Simulation summary

- GdTlS2 in R-3m: TASK magnetic moment 1.8 Bohr magnetons per atom